formula; symmetry; system; functional; remark; result; experimental value
In2Au3Sn2; C2/m; -; PET-OMat-S (machine-learned potential); doubtful: it relaxed to a cell whose proportions differ from the given one's by over 8%; volume 24.7 Å³ per atom; -
wurtzite AlAs; -; -; MACE-MPA-0 (machine-learned potential); -; "elastic constant C44 29.13 GPa; Poisson's ratio (Hill average) 0.323; Vickers hardness (empirical estimate) 5.206 GPa; longitudinal speed of sound in a polycrystal 6.046 km/s; transverse speed of sound in a polycrystal 3.095 km/s; elastic Debye temperature 360.3 K"; "AlAs (F-43m): longitudinal speed of sound 5.7 km/s (approximate, derived from GaAs/AlAs superlattice line frequencies with elastic model, along growth axis, Raman folded acoustic phonons); AlAs (sphalerite, F-43m): Debye temperature 417 K; AlAs (zincblende, F-43m): Poisson's ratio 0.3, Vickers hardness 5 GPa"
tetragonal PbNa; P4/mmm; -; MACE-MPA-0 (machine-learned potential); without LO-TO splitting; highest zone-center phonon 149 cm⁻¹; -
GaAl2InO6; R3; +0.75% shear strain between [1-100] and [0001]; r²SCAN; doubtful: the differences between the cells may be largely numerical noise or rounding; electron effective mass 0.32 electron masses; -